{"compound": "a-InGaZnO4 (6.9 OH/nm²)", "system": "Al atom (in C4H10Al; bonded to 2 C, and to 2 O of the surface) of reacted AlEt3 (split into C4H10Al (on O) and C2H5 (on Ga)), adsorption density 0.86 nm⁻²", "method": "r2SCAN+rVV10", "remark": "one small patch, and a learned potential made the glass; the surface is metastable, as it has a lower form; other products may be lower", "shortest Al-C bond distance [Å]": 1.97, "maximum Al–C bond length [Å]": 2.01, "length of the shortest bond from aluminum to surface oxygen [Å]": 1.81, "maximum Al–O bond distance to the substrate [Å]": 1.83, "z coordinate relative to the highest non-hydrogen atom of the slab without adsorbate [Å]": -0.4}